Simulation summary

the reaction HCHO* → HCO* + H* on Ru(0001) precovered with 1.3 hfac per nm², 1.59 nm² cell, hfac: hexafluoroacetylacetonate; r²SCAN+rVV10//rev-vdW-DF2 (remark: the same calculation in rev-vdW-DF2 missed its lab check on clean surfaces' barriers; the clean surface's cell may differ in width); transition-state destabilisation relative to the clean surface, both energies referenced to the gas (positive = less stable): -0.05 eV
reaction Rh(acac)(CO)2* → Rh(CH3C(O)CHC(CH2)O)(CO)2* + H* on Rh(211) precovered with 7.3 CO per nm², 1.78 nm² cell, acac: acetylacetonate; RPBE//rev-vdW-DF2 (remark: the barrier may be too high, as the path starts above the reactants' lowest state; it binds differently on the clean surface); transition-state destabilisation relative to the clean surface, both energies referenced to the gas (positive = less stable): 3.22 eV
reaction Ti(N(CH3)2)2Cl2* → Ti(N(CH3)2)2Cl* + Cl* on Si-terminated C54-TiSi2(111) precovered with 8.8 Cl per nm², 1.36 nm² surface supercell; RPBE//rev-vdW-DF2 (remark: the barrier may be too high, as the path starts above the reactants' lowest state; the saddle has no imaginary mode on a rigid slab; the surface itself rearranges; counts from the reactant's rearranged layer; the top may be too high, as its layer is in a higher form than the reactant's; the search may have missed a lower arrangement of the layer; may include a further rebuilding of the surface; it binds differently on the clean surface); transition-state destabilisation relative to the clean surface, both energies referenced to the gas (positive = less stable): 2.59 eV
reaction Al(CH3)2Cl* → Al(CH3)Cl* + CH3* on Al-terminated θ-CuAl2(001) precovered with 2.2 Me-amd per nm², 1.83 nm² cell, Me-amd: N,N'-dimethylacetamidinate; r²SCAN+rVV10//rev-vdW-DF2 (remark: the same calculation in rev-vdW-DF2 missed its lab check on clean surfaces' barriers; the layer has a lower arrangement that the search missed; the barrier may be too high, as the path starts above the reactants' lowest state; counts from the reactant's rearranged layer; the top may be too high, as its layer is in a higher form than the reactant's; the clean surface's cell may differ in width); transition-state destabilisation relative to the clean surface, both energies referenced to the gas (positive = less stable): 0.41 eV
reaction Mo((CH3)3CN)2Cl2* + Si* → Mo((CH3)3CN)2Cl* + SiCl* on Mo(110) precovered with 11.4 Si per nm², 1.75 nm² surface supercell; r²SCAN+rVV10//rev-vdW-DF2 (remark: the same calculation in rev-vdW-DF2 missed its lab check on clean surfaces' barriers; the surface itself rearranges; the clean surface's cell may differ in width); transition-state destabilisation relative to the clean surface, both energies referenced to the gas (positive = less stable): 2.84 eV
SiH4* → SiH3* + H* step on Co/Si-terminated CoSi(100) carrying 0.6 preadsorbed 1,4-diisopropyl-1,4-diazabutadiene (iPr-dad) ligands per nm², 1.56 nm² cell, iPr-dad: 1,4-diisopropyl-1,4-diazabutadiene; rev-vdW-DF2 (remark: this method missed its lab check on clean surfaces' barriers; the saddle has no imaginary mode on a rigid slab; the saddle is mainly another motion than the bond's breaking; the clean surface's value is doubtful; the clean surface's cell may differ in width); transition-state destabilisation relative to the clean surface, both energies referenced to the gas (positive = less stable): -0.12 eV
the reaction AlH3(N(CH3)3)* → AlH3* + N(CH3)3* on Al-terminated Al3Ti(110) precovered with 15.0 F per nm², 1.4 nm² cell; optB88-vdW//rev-vdW-DF2 (remark: the same calculation in rev-vdW-DF2 missed its lab check on clean surfaces' barriers; the surface itself rearranges; counts from the reactant's rearranged layer; may include a further rebuilding of the surface; it binds differently on the clean surface); transition-state destabilisation relative to the clean surface, both energies referenced to the gas (positive = less stable): 1.17 eV
surface reaction IrF6(ads) + B(ads) → IrF5(ads) + BF(ads) on Ir(111) bearing 21.3 preadsorbed B per nm², 1.03 nm² surface supercell; r²SCAN+rVV10//rev-vdW-DF2 (remark: the same calculation in rev-vdW-DF2 missed its lab check on clean surfaces' barriers; the surface itself rearranges; the search may have missed a lower arrangement of the layer; the clean surface's value is doubtful; the barrier may be too low, as DFT didn't follow the whole path; only an estimate, as no saddle converged; it binds differently on the clean surface); transition-state destabilisation relative to the clean surface, both energies referenced to the gas (positive = less stable): -1.11 eV
SiH3Cl* → SiH3* + Cl* on Ru/Si-terminated CsCl-type RuSi(110) with 13.4 O/nm² preadsorbed, 0.97 nm² surface supercell; r²SCAN+rVV10//rev-vdW-DF2 (remark: the same calculation in rev-vdW-DF2 missed its lab check on clean surfaces' barriers; the layer has a lower arrangement that the search missed; the barrier may be too high, as the path starts above the reactants' lowest state; the surface itself rearranges; counts from the reactant's rearranged layer; the top may be too high, as its layer is in a higher form than the reactant's; may include a further rebuilding of the surface; it binds differently on the clean surface); transition-state destabilisation relative to the clean surface, both energies referenced to the gas (positive = less stable): 3.09 eV
reaction AlH3(N(CH3)3)* → AlH3* + N(CH3)3* on Al-terminated Al3Ta(110) precovered with 7.2 Br per nm², 1.4 nm² surface supercell; RPBE//rev-vdW-DF2 (remark: the layer has a lower arrangement that the search missed; the surface itself rearranges; may include a further rebuilding of the surface; the saddle is mainly another motion than the bond's breaking; it binds differently on the clean surface); transition-state destabilisation relative to the clean surface, both energies referenced to the gas (positive = less stable): 1.05 eV
Co(CO)3(NO)* → Co(CO)3* + NO* on Si-terminated CoSi2(111) with 2.7 N(CH3)2 nm⁻² preadsorbed, 1.12 nm² surface supercell; RPBE//rev-vdW-DF2 (remark: the clean surface's value is doubtful; DFT didn't follow the whole path); transition-state destabilisation relative to the clean surface, both energies referenced to the gas (positive = less stable): 0.43 eV
fragmentation of surface-bound Ta(CH3)3Cl2 into Ta(CH3)2Cl2 and CH3 adsorbates on Si-terminated TaSi2(10-12) after preadsorption of 7.9 × 10¹⁴ Cl atoms/cm², 1.53 nm² surface supercell; optB88-vdW//rev-vdW-DF2 (remark: the same calculation in rev-vdW-DF2 missed its lab check on clean surfaces' barriers; the surface itself rearranges; counts from the reactant's rearranged layer; the top may be too high, as its layer is in a higher form than the reactant's; may include a further rebuilding of the surface; DFT didn't follow the whole path; it binds differently on the clean surface); transition-state destabilisation relative to the clean surface, both energies referenced to the gas (positive = less stable): 1.11 eV